Task: estimate the PET-MAD corrected by r2SCAN, by classical dynamics result for rhombohedral CsMgH₃ [R3̄m, no. 166].
Answer: Ea for H diffusion (2% H-site vacancies, DFT-corrected MLIP-MD) 0.47 eV, base-10 logarithm of the hydrogen tracer diffusivity D* (or its upper bound) at 600 K and 2% vacancies on the H sublattice, by MD using a DFT-corrected machine-learning potential -7.05 cm²/s and log₁₀ σ_H (ionic, 600 K, 2% of H sites vacant, value or upper limit) -2.85 log₁₀ of S/cm

Q: What does PET-MAD corrected by r2SCAN, by classical dynamics give for Ba2PtH6 [Cmce]?
A: The Ea for H diffusion (2% H-site vacancies, DFT-corrected MLIP-MD) is 0.26 eV.

Task: estimate the PET-MAD corrected by rev-vdW-DF2, by classical dynamics result for orthorhombic RaBaH₄ [Pmc2₁, no. 26] (element: H, temperature: 600, vacancies: 2) (remark: the mean slope of a curved Arrhenius plot).
Answer: Ea for H diffusion (2% H-site vacancies, DFT-corrected MLIP-MD) 0.36 eV

Task: estimate the PET-MAD corrected by r2SCAN, by classical dynamics result for RbCaH3 [Pm-3m] (element: H, temperature: 600, vacancies: 2).
Answer: Ea for H diffusion (2% H-site vacancies, DFT-corrected MLIP-MD) 0.43 eV